Relaxed structures from a DFT study of an O vacancy near the interface of amorphous HfO2 on amorphous Al2O3

They can include metastable forms and reference structures, such as a clean host or a free molecule. Learned potentials proposed many of the starting structures, and made any amorphous part.

A periodic cell (Al52Hf40O157, charge +2), relaxed in r2SCAN:
249
Lattice="11 0 0 0 11 0 0 0 23.3476" pbc="T T T"
Al 3.304 7.169 0.004
O 0.758 4.513 0.144
Hf 0.06 6.556 0.229
Hf 1.198 9.504 0.347
Hf 4.696 2.283 0.436
O 2.421 0.169 0.545
O 9.674 3.076 0.507
O 3.76 5.465 0.528
O 7.135 7.264 0.617
Hf 8.176 1.838 0.803
Hf 4.532 9.99 0.98
Hf 8.092 8.94 1.095
O 1.756 7.607 1.155
O 10.082 8.241 1.162
O 4.429 7.837 1.316
O 8.611 10.98 1.472
O 7.484 4.98 1.584
O 0.989 1.938 1.674
Hf 5.364 5.82 1.834
O 6.332 9.826 1.812
O 5.071 3.76 1.941
O 4.421 1.153 2.011
O 10.194 5.655 2.017
Hf 0.079 3.77 2.141
O 0.916 9.84 2.373
O 7.081 1.772 2.625
O 3.466 9.946 2.672
Hf 2.347 0.721 2.753
O 1.659 4.399 3.03
Hf 2.918 8.009 3.056
Hf 10.698 8.293 3.16
O 8.461 9.027 3.18
Hf 8.446 5.27 3.313
O 3.937 6.298 3.329
Hf 7.401 10.896 3.363
O 9.554 3.493 3.543
O 6.62 6.474 3.506
Hf 5.281 2.645 3.651
O 1.227 7.135 3.683
O 3.471 1.836 4.13
O 9.441 6.953 4.218
O 7.09 3.988 4.345
O 1.238 0.881 4.432
O 8.971 0.575 4.495
O 4.492 4.241 4.586
Hf 2.571 5.201 4.577
Hf 7.477 7.942 4.745
O 6.402 9.773 4.77
Hf 8.389 2.526 5.047
O 3.207 8.512 4.968
O 10.79 9.147 4.983
O 6.45 1.585 5.153
Hf 10.761 0.106 5.466
O 1.879 3.553 5.573
Hf 5.703 5.576 5.582
O 7.745 6.057 5.787
O 5.753 7.598 5.854
O 1.295 6.087 6.049
Hf 4.629 9.293 6.014
O 4.152 0.264 6.082
Hf 2.619 1.664 6.075
Hf 10.46 7.19 6.147
O 10.289 2.106 6.211
O 10.023 5.11 6.196
O 8.61 8.577 6.269
O 3.801 5.851 6.469
O 1.423 0.047 6.818
O 4.303 2.803 6.927
O 8.107 3.19 6.924
Hf 0.628 4.158 7.021
Hf 5.651 1.25 7.14
O 0.851 8.213 7.364
O 9.909 10.645 7.42
O 7.739 0.835 7.485
O 6.249 5.032 7.491
Hf 8.351 5.111 7.505
Hf 2.553 6.98 7.625
Hf 7.918 9.853 7.582
O 5.873 10.143 7.699
O 3.672 8.738 7.834
O 1.587 2.465 7.863
O 9.502 6.867 7.975
Hf 9.418 1.813 8.083
Hf 0.677 9.993 8.337
O 1.471 5.391 8.412
O 10.045 3.865 8.487
Hf 4.821 4.046 8.512
O 3.846 0.845 8.692
O 5.961 2.365 8.849
O 4.097 5.952 9.256
O 10.998 0.849 9.397
O 8.403 9.311 9.391
Hf 4.3 9.993 9.397
Hf 2.213 1.703 9.636
O 3.203 3.547 9.688
O 8.149 5.401 9.721
O 2.13 10.394 9.757
Hf 9.512 7.464 9.891
O 0.016 8.741 9.932
O 8.865 2.206 10.026
O 2.266 7.375 9.969
O 5.8 8.503 10.004
Hf 2.213 5.264 10.269
O 5.858 0.034 10.443
Hf 9.673 4.03 10.536
O 5.704 4.081 10.547
O 0.832 3.797 10.594
Hf 4.492 7.199 10.84
Hf 5.597 2.014 10.86
O 10.512 6.055 10.991
Al 6.962 5.127 11.068
Hf 7.226 9.663 11.063
O 3.677 9.043 11.234
Hf 10.203 0.87 11.313
O 3.734 1.602 11.329
Hf 1.575 8.975 11.341
O 8.411 7.909 11.502
O 1.29 1.473 11.662
O 8.266 0.298 11.801
O 6.212 6.5 11.89
O 3.223 5.946 11.974
O 10.178 2.772 12.129
O 10.964 10.125 12.098
O 8.159 4.453 12.151
Al 0.91 3.202 12.283
O 6.456 2.109 12.711
Al 10.805 6.327 12.74
Al 2.755 1.221 12.796
O 1.155 7.499 12.782
Al 7.483 7.337 12.926
O 6.816 9.089 12.986
O 0.678 4.825 13.122
O 2.143 10.404 13.179
Al 8.124 1.371 13.324
O 2.215 2.912 13.495
O 9.161 6.335 13.546
Al 2.716 6.639 13.55
O 4.226 0.602 13.738
O 9.879 0.787 13.671
Al 0.329 10.617 13.844
Al 8.587 4.571 13.91
O 3.701 8.105 13.852
Al 5.623 1.534 14.188
Al 3.639 9.898 14.17
O 8.659 2.847 14.299
O 4.438 5.704 14.397
O 7.049 0.489 14.526
O 6.795 7.146 14.632
Al 6.845 9.733 14.639
Al 1.588 4.22 14.705
Al 10.266 2.089 14.95
Al 4.968 7.358 14.933
O 0.905 1.095 14.975
O 1.926 6.029 15.044
O 10.823 9.585 15.196
O 5.231 9.426 15.28
O 5.245 2.769 15.387
O 10.947 3.761 15.382
Al 4.554 4.413 15.531
O 8.218 9.113 15.566
O 8.371 5.136 15.704
O 2.993 10.376 15.749
Al 8.202 7.236 15.828
O 2.873 3.899 16.023
Al 1.996 0.687 16.236
O 9.962 7.014 16.206
O 9.621 1.163 16.309
Al 9.285 10.358 16.341
Al 10.263 5.152 16.454
Al 0.048 8.392 16.497
O 4.309 7.255 16.602
O 5.681 4.825 16.931
Al 2.319 6.269 16.854
Al 4.369 10.157 16.942
O 5.174 0.668 17.247
Al 5.467 2.331 17.18
Al 7.501 4.633 17.235
O 1.612 7.916 17.188
O 7.202 2.805 17.328
O 0.765 5.475 17.33
O 7.328 7.091 17.403
Al 8.463 1.605 17.538
O 2.433 1.653 17.562
O 10.348 9.678 17.61
O 7.953 10.92 17.56
Al 2.555 3.482 17.789
Al 5.601 7.555 17.771
O 9.6 4.36 17.909
O 5.497 9.272 18.031
O 2.857 10.138 18.148
O 3.181 5.31 18.174
O 4.37 3.147 18.438
Al 4.909 4.981 18.58
Al 2.076 8.682 18.709
Al 6.865 10.182 18.706
O 1.159 3.546 18.92
Al 0.137 5.047 19.022
O 7.574 5.072 18.987
O 9.101 2.017 19.093
Al 2.686 0.533 19.247
O 5.405 6.606 19.203
Al 7.971 6.911 19.245
Al 10.672 10.378 19.226
O 0.841 0.659 19.459
Al 8.798 3.811 19.527
O 9.705 6.829 19.463
O 7.657 8.801 19.485
O 0.64 8.991 19.692
O 3.061 7.93 19.916
O 6.696 0.41 20.05
O 1.078 6.255 19.967
O 2.72 1.998 20.245
Al 0.955 2.325 20.177
O 5.336 4.447 20.313
Al 3.952 3.204 20.415
Al 10.954 7.54 20.45
O 9.436 10.776 20.382
Al 8.248 1.273 20.518
O 10.251 4.176 20.514
O 3.785 10.645 20.493
Al 2.674 6.294 20.732
O 7.811 3.035 20.819
Al 5.732 6.105 21.031
O 7.305 6.943 21.022
O 2.959 4.522 21.127
Al 3.985 8.881 21.13
Al 5.288 0.298 21.239
Al 7.269 8.688 21.213
O 5.067 2.229 21.402
O 5.678 9.367 21.494
Al 6.385 3.485 21.652
O 4.32 6.979 21.705
O 0.482 2.407 21.9
Al 9.541 10.631 22.135
O 0.031 8.073 22.156
O 8.472 1.017 22.296
Al 10.376 3.868 22.341
O 6.387 5.093 22.438
O 1.944 6.358 22.407
O 8.391 9.309 22.437
O 9.454 5.531 22.708
O 3.12 8.982 22.765
Al 2.509 4.576 22.901
O 0.083 10.951 22.879
O 5.168 0.384 23.019
O 2.833 2.804 23.222
Al 1.352 1.558 23.281
O 6.624 2.715 23.293
Al 7.79 5.736 23.322

A periodic cell (Al52Hf40O157, charge +1, net moment 1 μB), relaxed in r2SCAN:
249
Lattice="11 0 0 0 11 0 0 0 23.3476" pbc="T T T"
Al 3.304 7.156 0.007
O 0.763 4.503 0.165
Hf 0.062 6.543 0.242
Hf 1.191 9.485 0.355
Hf 4.703 2.294 0.455
O 9.681 3.066 0.529
O 3.763 5.454 0.536
O 2.422 0.153 0.561
O 7.136 7.253 0.645
Hf 8.177 1.833 0.819
Hf 4.528 9.98 0.976
Hf 8.091 8.936 1.102
O 1.759 7.586 1.164
O 10.081 8.23 1.175
O 4.428 7.827 1.319
O 8.611 10.975 1.485
O 7.492 4.97 1.601
O 0.995 1.926 1.698
Hf 5.365 5.822 1.848
O 6.33 9.822 1.809
O 4.415 1.164 2.03
O 5.077 3.764 1.961
O 10.2 5.648 2.037
Hf 0.081 3.761 2.161
O 0.93 9.808 2.389
O 7.074 1.763 2.634
O 3.482 9.939 2.677
Hf 2.354 0.709 2.773
O 1.66 4.39 3.046
Hf 2.911 8.005 3.06
Hf 10.694 8.273 3.174
O 8.451 9.016 3.188
Hf 8.441 5.256 3.335
O 3.93 6.294 3.337
Hf 7.392 10.886 3.373
O 6.612 6.462 3.517
O 9.551 3.48 3.556
Hf 5.273 2.637 3.668
O 1.226 7.12 3.696
O 3.463 1.831 4.15
O 9.43 6.942 4.229
O 1.236 0.859 4.447
O 7.087 3.975 4.358
O 8.964 0.558 4.505
O 4.484 4.235 4.601
Hf 2.564 5.199 4.598
Hf 7.466 7.934 4.755
O 6.384 9.759 4.767
O 3.194 8.515 4.967
O 10.781 9.133 4.992
Hf 8.383 2.509 5.062
O 6.441 1.569 5.158
Hf 10.757 0.091 5.485
O 1.873 3.545 5.586
Hf 5.69 5.568 5.602
O 7.732 6.051 5.798
O 5.743 7.591 5.864
Hf 4.614 9.281 6.026
O 4.142 0.251 6.085
Hf 2.61 1.653 6.1
O 1.28 6.076 6.064
O 10.28 2.091 6.214
O 10.009 5.095 6.196
Hf 10.449 7.178 6.162
O 8.596 8.571 6.276
O 3.785 5.858 6.47
O 1.411 0.031 6.835
O 4.296 2.788 6.941
O 8.093 3.174 6.932
Hf 0.612 4.142 7.033
Hf 5.641 1.231 7.152
O 0.842 8.204 7.374
O 9.9 10.63 7.435
O 7.73 0.82 7.487
O 6.234 5.011 7.497
Hf 8.343 5.097 7.517
Hf 7.91 9.838 7.599
Hf 2.532 6.97 7.651
O 5.864 10.13 7.7
O 3.659 8.726 7.842
O 1.575 2.451 7.872
O 9.502 6.856 7.977
Hf 9.408 1.8 8.097
O 1.459 5.366 8.421
Hf 0.665 9.978 8.365
O 10.027 3.847 8.487
Hf 4.816 4.024 8.537
O 3.827 0.821 8.687
O 5.952 2.336 8.86
O 4.09 5.933 9.265
O 0 0.837 9.405
O 8.391 9.293 9.402
Hf 4.284 9.973 9.416
Hf 2.207 1.688 9.651
O 3.186 3.536 9.692
O 8.132 5.414 9.692
O 2.121 10.374 9.775
O 2.234 7.354 9.946
Hf 9.488 7.431 9.911
O 10.994 8.724 9.948
O 8.856 2.171 10.027
O 5.782 8.492 9.998
Hf 2.197 5.254 10.285
O 5.845 0.012 10.449
O 5.702 4.06 10.548
O 0.828 3.789 10.62
Hf 9.668 4.006 10.565
Hf 4.499 7.174 10.847
Hf 5.613 1.99 10.88
O 10.479 6.035 11.023
Al 6.966 5.109 11.063
Hf 7.214 9.636 11.085
O 3.656 9.006 11.241
Hf 10.195 0.845 11.324
O 3.742 1.593 11.327
Hf 1.55 8.936 11.365
O 8.374 7.882 11.502
O 1.3 1.458 11.666
O 8.262 0.266 11.812
O 6.199 6.483 11.877
O 3.2 5.957 11.978
O 10.187 2.722 12.129
O 8.216 4.402 12.054
O 10.966 10.108 12.114
Al 0.904 3.188 12.308
O 6.464 2.071 12.724
Al 2.76 1.214 12.799
Al 10.728 6.283 12.796
O 1.106 7.467 12.789
Al 7.469 7.287 12.965
O 6.795 9.062 12.994
O 0.661 4.803 13.15
O 2.139 10.4 13.2
Al 8.128 1.336 13.353
O 2.228 2.905 13.503
O 9.057 6.353 13.58
Al 2.692 6.633 13.566
O 4.233 0.588 13.726
O 9.871 0.763 13.689
Al 8.174 4.53 13.942
O 3.664 8.116 13.882
Al 0.329 10.616 13.86
Al 5.633 1.503 14.202
Al 3.63 9.906 14.196
O 8.649 2.828 14.306
O 4.383 5.721 14.397
O 7.042 0.44 14.541
Al 1.585 4.219 14.731
O 6.75 7.223 14.696
Al 6.84 9.668 14.664
O 0.896 1.104 14.968
Al 10.249 2.109 14.953
Al 4.932 7.356 14.951
O 1.898 6.036 15.055
O 10.846 9.589 15.218
O 5.205 9.445 15.314
O 5.204 2.68 15.445
O 10.985 3.724 15.447
Al 4.612 4.388 15.477
O 8.24 9.104 15.588
O 8.422 5.146 15.831
Al 8.223 7.203 15.84
O 3 10.429 15.772
O 2.912 3.929 16.028
Al 1.976 0.721 16.237
O 9.989 7.015 16.235
O 9.624 1.165 16.322
Al 9.284 10.359 16.359
Al 10.271 5.133 16.485
Al 0.058 8.393 16.514
O 4.27 7.232 16.62
O 5.654 4.826 16.938
Al 2.354 6.271 16.852
Al 4.351 10.166 16.974
Al 5.46 2.301 17.229
Al 7.443 4.645 17.247
O 1.618 7.912 17.208
O 0.815 5.45 17.335
O 5.218 0.629 17.417
O 7.193 2.809 17.352
O 7.313 7.106 17.417
Al 8.463 1.61 17.547
O 2.454 1.664 17.565
O 10.357 9.688 17.628
O 7.947 10.928 17.571
Al 2.571 3.502 17.782
Al 5.586 7.542 17.77
O 9.72 4.359 18.009
O 5.453 9.244 18.045
O 3.18 5.317 18.223
O 2.846 10.136 18.168
O 4.37 3.145 18.468
Al 4.899 4.978 18.597
Al 2.073 8.677 18.726
Al 6.793 10.229 18.684
O 1.226 3.528 18.964
Al 0.196 4.997 19.019
O 7.604 5.077 18.982
O 9.096 2.017 19.105
O 5.411 6.598 19.212
Al 7.946 6.948 19.244
Al 10.676 10.381 19.241
Al 2.692 0.527 19.265
O 0.847 0.665 19.471
Al 8.835 3.824 19.543
O 9.659 6.926 19.515
O 7.592 8.844 19.484
O 0.651 9.003 19.723
O 3.058 7.92 19.931
O 1.056 6.255 19.978
O 6.688 0.421 20.08
Al 0.976 2.316 20.213
O 2.737 1.968 20.294
O 5.346 4.446 20.328
Al 3.957 3.195 20.425
O 9.443 10.783 20.4
Al 8.247 1.278 20.528
Al 10.946 7.554 20.47
O 3.794 10.63 20.506
O 10.289 4.154 20.553
Al 2.663 6.279 20.726
O 7.831 3.05 20.838
Al 5.734 6.107 21.042
O 7.289 6.965 21.03
O 2.961 4.511 21.139
Al 3.986 8.87 21.143
Al 7.256 8.712 21.211
Al 5.285 0.301 21.263
O 5.075 2.236 21.424
O 5.667 9.372 21.555
Al 6.395 3.489 21.662
O 4.319 6.973 21.717
O 0.495 2.386 21.935
Al 9.538 10.633 22.15
O 0.052 8.076 22.185
O 8.47 1.018 22.311
Al 10.386 3.852 22.364
O 1.943 6.342 22.411
O 8.389 9.308 22.445
O 6.393 5.098 22.451
O 9.456 5.523 22.728
O 3.11 8.971 22.774
Al 2.51 4.567 22.911
O 0.076 10.941 22.909
O 5.163 0.397 23.042
O 2.837 2.798 23.246
Al 1.363 1.545 23.309
O 6.633 2.723 23.309
Al 7.794 5.73 23.342

A periodic cell (Al52Hf40O157, charge +2), relaxed in HSE06:
249
Lattice="11 0 0 0 11 0 0 0 23.3476" pbc="T T T"
O 6.638 2.763 0.046
Al 3.33 7.191 0.01
O 0.782 4.538 0.128
Al 7.905 5.74 0.146
Hf 0.102 6.577 0.229
Hf 4.688 2.302 0.441
Hf 1.206 9.528 0.376
O 9.694 3.096 0.491
O 3.789 5.469 0.491
O 2.414 0.202 0.567
O 7.267 7.289 0.691
Hf 8.207 1.85 0.835
Hf 4.562 10 0.98
O 1.797 7.612 1.135
O 10.17 8.314 1.141
Hf 8.158 8.988 1.083
O 4.46 7.842 1.315
O 8.662 0.014 1.519
O 0.995 1.968 1.688
O 7.5 4.968 1.688
O 6.378 9.856 1.774
Hf 5.355 5.804 1.861
O 4.426 1.175 2.025
O 5.054 3.769 1.964
O 10.206 5.706 2.017
Hf 0.078 3.806 2.138
O 0.968 9.818 2.405
O 7.104 1.774 2.658
O 3.498 9.957 2.658
Hf 2.363 0.73 2.76
O 1.642 4.41 3.047
Hf 2.926 8.024 3.045
Hf 10.705 8.273 3.171
O 8.471 9.014 3.171
O 3.914 6.291 3.304
Hf 8.436 5.263 3.419
Hf 7.408 10.889 3.366
O 6.587 6.464 3.546
O 9.555 3.502 3.551
Hf 5.284 2.644 3.668
O 1.245 7.137 3.675
O 3.474 1.842 4.143
O 9.445 6.957 4.238
O 1.253 0.868 4.445
O 7.079 3.963 4.372
O 8.972 0.553 4.504
O 4.49 4.251 4.593
Hf 2.568 5.209 4.589
Hf 7.471 7.942 4.746
O 6.397 9.752 4.751
O 3.228 8.516 4.943
Hf 8.382 2.494 5.047
O 10.791 9.128 4.987
O 6.448 1.559 5.16
Hf 10.768 0.088 5.467
O 1.881 3.555 5.584
Hf 5.692 5.578 5.596
O 7.748 6.021 5.759
O 5.78 7.601 5.894
Hf 4.629 9.279 6.018
O 4.152 0.251 6.073
Hf 2.615 1.652 6.076
O 1.273 6.078 6.059
O 10.268 2.08 6.206
O 10.009 5.104 6.204
Hf 10.436 7.184 6.168
O 8.596 8.56 6.277
O 3.783 5.891 6.437
O 1.403 0.032 6.829
O 4.308 2.795 6.949
O 8.09 3.16 6.919
Hf 0.617 4.146 7.021
Hf 5.634 1.229 7.153
O 0.828 8.19 7.381
O 9.886 10.619 7.396
O 7.721 0.813 7.518
O 6.238 5.018 7.497
Hf 8.342 5.08 7.511
Hf 2.53 6.962 7.634
Hf 7.905 9.834 7.593
O 5.862 10.124 7.694
O 1.564 2.443 7.843
O 3.663 8.709 7.828
O 9.457 6.852 7.982
Hf 9.407 1.794 8.078
Hf 0.641 9.977 8.344
O 1.494 5.347 8.409
O 10.006 3.852 8.467
O 3.819 0.798 8.646
Hf 4.834 4.015 8.551
O 5.938 2.321 8.882
O 4.085 5.905 9.267
O 10.94 0.79 9.387
O 8.383 9.307 9.409
Hf 4.277 9.961 9.393
Hf 2.199 1.669 9.599
O 3.201 3.515 9.707
O 8.142 5.363 9.742
O 2.116 10.353 9.745
Hf 9.481 7.455 9.893
O 0 8.718 9.937
O 8.881 2.191 10.033
O 2.252 7.324 9.966
O 5.793 8.469 9.995
Hf 2.188 5.233 10.282
O 0.801 3.713 10.483
Hf 9.665 4.007 10.539
O 5.808 10.989 10.45
O 5.734 4.044 10.578
Hf 4.508 7.149 10.829
Hf 5.562 1.967 10.881
O 10.531 6.043 10.922
Al 6.995 5.075 11.135
Hf 7.179 9.62 11.077
O 3.667 8.98 11.221
Hf 10.126 0.829 11.315
O 3.693 1.514 11.26
Hf 1.569 8.951 11.338
O 8.398 7.894 11.519
O 1.255 1.389 11.573
O 8.145 0.322 11.761
O 6.234 6.465 11.924
O 3.265 5.926 11.977
Al 0.914 3.114 12.143
O 10.93 10.099 12.095
O 10.194 2.706 12.164
O 8.262 4.437 12.17
Al 2.702 1.164 12.717
Al 10.806 6.315 12.666
O 6.335 2.137 12.763
O 1.161 7.462 12.765
O 0.705 4.794 12.903
Al 7.5 7.312 12.97
O 6.803 9.07 13.013
O 2.121 10.348 13.162
Al 7.964 1.313 13.33
O 2.222 2.896 13.31
O 9.216 6.334 13.533
Al 2.718 6.594 13.528
O 4.154 0.649 13.709
O 9.69 0.658 13.665
Al 0.265 10.582 13.831
O 3.605 8.101 13.949
Al 8.832 4.495 13.958
Al 3.565 9.948 14.244
Al 5.493 1.62 14.251
O 8.521 2.763 14.281
Al 1.395 4.113 14.498
O 4.427 5.686 14.518
O 6.877 0.488 14.555
O 0.812 1.092 14.748
O 6.764 7.196 14.693
Al 6.776 9.718 14.669
Al 10.143 2.022 14.809
O 1.889 5.834 14.936
O 10.579 3.967 15.019
Al 4.92 7.374 14.97
O 10.779 9.571 15.197
O 5.14 9.433 15.316
O 4.992 2.762 15.584
O 8.179 9.137 15.589
O 8.406 5.213 15.684
O 1.909 3.066 15.838
Al 4.621 4.58 15.849
O 3.025 10.719 15.771
Al 2.125 1.255 15.948
Al 8.16 7.271 15.896
O 9.702 1.184 16.305
O 9.946 7.07 16.271
Al 9.301 10.369 16.325
Al 10.242 5.242 16.395
Al 0.046 8.441 16.524
O 4.21 7.225 16.629
Al 2.332 6.248 16.652
O 5.942 4.935 16.957
Al 4.314 10.176 16.99
O 7.251 2.724 17.136
O 3.315 4.788 17.111
O 1.612 7.865 17.15
Al 7.691 4.495 17.153
Al 5.508 2.238 17.284
O 0.807 5.391 17.271
O 5.358 0.538 17.531
Al 8.515 1.595 17.508
Al 2.211 3.424 17.533
O 7.335 7.177 17.525
O 7.982 10.943 17.524
O 2.673 1.652 17.616
O 10.351 9.704 17.625
Al 5.507 7.441 17.825
O 9.573 4.424 17.864
O 5.456 9.171 18.026
O 2.914 10.081 18.171
O 4.816 3.173 18.637
Al 6.696 10.358 18.581
Al 2.107 8.652 18.684
Al 5.677 4.765 18.78
O 1.13 3.547 18.92
O 7.469 4.816 18.928
Al 0.14 5.069 19.011
O 9.035 2.075 19.086
Al 2.769 0.563 19.177
O 5.226 6.429 19.209
Al 8.072 7.31 19.193
Al 10.735 10.427 19.216
O 0.926 0.693 19.434
O 9.739 6.907 19.444
O 7.679 9.063 19.467
Al 8.808 3.812 19.581
O 0.677 9.011 19.662
O 1.171 6.287 19.866
O 3.091 7.961 19.938
O 6.696 0.486 20.071
O 2.83 2.042 20.21
Al 1.088 2.317 20.194
Al 4.082 3.241 20.389
Al 0.031 7.561 20.432
O 9.529 10.886 20.392
Al 8.255 1.299 20.547
O 10.256 4.296 20.494
O 3.824 10.693 20.487
O 5.49 4.478 20.566
Al 2.749 6.345 20.755
O 7.258 7.091 20.831
O 7.933 3.076 20.972
O 3.027 4.567 21.058
Al 5.777 6.168 21.136
Al 3.991 8.957 21.143
Al 7.262 8.837 21.172
Al 5.299 0.375 21.262
O 5.122 2.279 21.489
O 5.676 9.432 21.546
O 4.353 7.04 21.741
Al 6.483 3.549 21.789
O 0.504 2.446 21.872
O 0.074 8.065 22.132
Al 9.574 10.672 22.13
O 8.445 0.999 22.334
Al 10.384 3.903 22.327
O 1.972 6.367 22.382
O 8.432 9.335 22.405
O 6.535 5.213 22.537
O 9.494 5.556 22.727
O 3.128 9.018 22.778
Al 2.535 4.591 22.855
O 0.102 10.985 22.896
O 5.159 0.418 23.041
O 2.831 2.828 23.201
Al 1.351 1.593 23.298

A periodic cell (Al52Hf40O157, charge +2), relaxed in HSE06:
249
Lattice="11 0 0 0 11 0 0 0 23.3476" pbc="T T T"
O 0.784 4.509 0.147
Hf 0.083 6.547 0.227
Hf 1.211 9.494 0.337
Hf 4.723 2.281 0.433
O 2.431 0.163 0.54
O 9.701 3.061 0.502
O 3.785 5.462 0.521
O 7.179 7.27 0.597
Hf 8.198 1.83 0.794
Hf 4.55 9.982 0.963
O 1.784 7.601 1.137
Hf 8.12 8.939 1.072
O 10.109 8.236 1.161
O 4.447 7.827 1.312
O 8.626 10.98 1.47
O 7.484 4.991 1.574
O 1.015 1.936 1.679
Hf 5.364 5.813 1.844
O 6.355 9.821 1.787
O 5.082 3.758 1.943
O 4.426 1.158 2.009
O 10.202 5.645 2.01
Hf 0.091 3.765 2.14
O 0.943 9.817 2.368
O 7.089 1.762 2.622
O 3.486 9.942 2.644
Hf 2.363 0.71 2.752
O 1.654 4.398 3.044
Hf 2.922 8.012 3.036
Hf 10.702 8.3 3.169
O 8.465 9.018 3.165
Hf 8.451 5.268 3.291
O 3.934 6.298 3.33
Hf 7.417 10.884 3.34
O 9.554 3.496 3.532
O 6.627 6.472 3.507
Hf 5.279 2.644 3.655
O 1.234 7.144 3.673
O 3.474 1.83 4.135
O 9.434 6.949 4.221
O 7.106 4.002 4.338
O 1.242 0.873 4.429
O 8.963 0.585 4.494
O 4.491 4.241 4.592
Hf 2.564 5.209 4.585
Hf 7.472 7.946 4.741
O 6.416 9.787 4.769
O 3.213 8.553 4.934
Hf 8.384 2.533 5.044
O 10.78 9.159 4.979
O 6.433 1.624 5.168
Hf 10.757 0.12 5.465
O 1.875 3.562 5.589
Hf 5.687 5.59 5.58
O 7.718 6.087 5.821
O 5.743 7.617 5.837
O 1.264 6.089 6.05
Hf 4.617 9.3 6.01
O 4.144 0.276 6.1
Hf 2.606 1.673 6.075
O 10.283 2.121 6.199
O 9.996 5.121 6.221
Hf 10.416 7.189 6.158
O 8.605 8.59 6.262
O 3.774 5.899 6.431
O 1.407 0.058 6.82
O 8.112 3.197 6.927
O 4.277 2.801 6.959
Hf 0.604 4.153 7.023
Hf 5.636 1.261 7.143
O 0.817 8.211 7.37
O 9.897 10.663 7.42
O 7.721 0.849 7.455
O 6.205 4.997 7.472
Hf 8.316 5.114 7.517
Hf 2.513 6.977 7.612
Hf 7.9 9.879 7.559
O 5.855 10.157 7.703
O 3.641 8.737 7.819
O 1.566 2.463 7.882
O 9.446 6.875 7.98
Hf 9.395 1.836 8.084
Hf 0.657 9.997 8.332
O 1.469 5.372 8.408
O 10.044 3.878 8.51
Hf 4.805 4.032 8.545
O 3.81 0.835 8.725
O 5.923 2.348 8.881
O 4.096 5.936 9.268
O 0.005 0.856 9.404
O 8.365 9.384 9.383
Hf 4.268 9.971 9.398
Hf 2.204 1.676 9.644
O 3.146 3.536 9.697
O 8.074 5.371 9.712
O 2.104 10.371 9.778
Hf 9.442 7.519 9.872
O 10.976 8.775 9.927
O 8.803 2.219 9.972
O 2.231 7.356 9.953
O 5.754 8.503 9.99
Hf 2.207 5.261 10.268
O 5.781 0.029 10.479
O 5.682 4.069 10.586
Hf 9.606 4.055 10.55
O 0.738 3.99 10.802
Hf 4.481 7.185 10.842
Hf 5.563 2.01 10.891
O 10.371 6.169 11.011
Al 6.934 5.128 11.109
Hf 7.178 9.682 11.064
O 3.642 9.008 11.236
Hf 10.189 0.794 11.295
Hf 1.552 8.92 11.335
O 3.683 1.641 11.371
O 8.274 7.916 11.436
O 1.225 1.539 11.724
O 8.265 0.279 11.809
O 6.149 6.495 11.905
O 10.022 2.658 12.048
O 3.176 5.936 11.981
O 10.973 10.077 12.122
O 8.193 4.548 12.172
Al 0.666 3.244 12.396
O 6.477 2.106 12.709
Al 2.689 1.251 12.812
Al 10.596 6.455 12.76
O 1.107 7.408 12.787
Al 7.408 7.368 12.935
O 6.767 9.113 12.981
O 2.148 10.413 13.17
Al 8.172 1.385 13.33
O 10.76 4.758 13.288
O 2.038 3.137 13.51
Al 2.718 6.601 13.575
O 8.993 6.647 13.635
O 9.919 0.753 13.693
O 4.168 0.683 13.779
Al 8.938 4.551 13.838
O 3.639 8.109 13.885
Al 0.352 10.6 13.85
Al 5.642 1.534 14.184
Al 3.627 9.922 14.177
O 8.759 2.831 14.306
O 4.396 5.716 14.402
O 7.061 0.484 14.512
Al 6.854 9.72 14.645
O 6.716 7.197 14.652
O 0.98 1.101 14.949
Al 1.627 4.134 14.948
Al 4.935 7.377 14.932
Al 10.307 2.043 14.998
O 1.885 5.926 15.013
O 10.878 9.585 15.22
O 5.211 9.459 15.254
O 5.292 2.782 15.375
Al 4.619 4.427 15.526
O 8.253 9.101 15.532
O 0.034 3.644 15.572
O 8.522 5.121 15.671
Al 8.297 7.177 15.664
O 2.995 10.367 15.765
O 2.977 3.872 16.096
O 10.044 7.006 16.201
Al 2.018 0.679 16.254
O 9.675 1.113 16.338
Al 9.307 10.322 16.347
Al 10.326 5.154 16.49
Al 0.093 8.386 16.514
O 4.306 7.224 16.605
O 5.725 4.84 16.912
Al 2.395 6.267 16.881
Al 4.398 10.168 16.928
O 5.214 0.674 17.244
Al 5.53 2.337 17.163
Al 7.548 4.7 17.189
O 1.662 7.906 17.191
O 7.262 2.833 17.285
O 0.855 5.456 17.339
O 7.4 7.007 17.319
Al 8.486 1.596 17.521
O 7.968 10.913 17.542
O 2.47 1.642 17.575
O 10.38 9.665 17.622
Al 5.679 7.522 17.709
Al 2.637 3.464 17.852
O 9.695 4.402 17.969
O 5.546 9.244 17.958
O 3.246 5.303 18.218
O 2.902 10.133 18.155
O 4.446 3.141 18.441
Al 4.985 4.976 18.582
Al 2.118 8.678 18.712
Al 6.876 10.176 18.679
O 1.224 3.536 18.948
Al 0.193 5.018 19.031
O 7.607 5.053 18.963
O 9.113 2.017 19.075
O 5.492 6.61 19.172
Al 7.995 6.897 19.219
Al 10.713 10.373 19.228
Al 2.727 0.523 19.251
O 7.655 8.785 19.447
O 0.886 0.651 19.477
Al 8.837 3.811 19.518
O 9.718 6.858 19.487
O 0.682 8.987 19.694
O 3.096 7.918 19.915
O 6.721 0.396 20.037
O 1.104 6.249 19.968
O 2.779 1.995 20.235
Al 1.01 2.314 20.195
O 5.371 4.457 20.316
Al 4.001 3.209 20.424
O 9.465 10.78 20.367
Al 8.269 1.272 20.5
O 10.29 4.152 20.526
Al 10.985 7.538 20.45
O 3.82 10.634 20.492
Al 2.707 6.28 20.723
O 7.843 3.032 20.81
Al 5.774 6.109 21.024
O 7.341 6.943 21.011
O 2.996 4.514 21.131
Al 4.02 8.869 21.126
Al 5.321 0.287 21.234
Al 7.3 8.686 21.183
O 5.11 2.233 21.405
O 5.711 9.363 21.488
Al 6.427 3.485 21.651
O 4.354 6.973 21.693
O 0.528 2.396 21.911
Al 9.561 10.636 22.118
O 0.069 8.062 22.159
O 8.49 1.016 22.283
Al 10.406 3.857 22.343
O 6.427 5.093 22.424
O 1.973 6.346 22.399
O 8.417 9.311 22.413
O 9.482 5.518 22.711
O 3.152 8.977 22.759
Al 2.534 4.574 22.897
O 0.092 10.936 22.879
O 5.183 0.384 23.011
O 2.863 2.804 23.225
Al 1.385 1.563 23.294
O 6.65 2.717 23.295
Al 7.817 5.738 23.315
Al 3.328 7.163 23.341
